{"formula": "K₂CuGa₃Se₆", "sg": "C2/c, monoclinic", "case": "on the r2SCAN+rVV10 structure", "xc": "HSE", "theoretical band gap [eV]": 2.41}
{"formula": "cubic sodium chlorate", "xc": "HSE06+D3", "theoretical band gap [eV]": 7.67}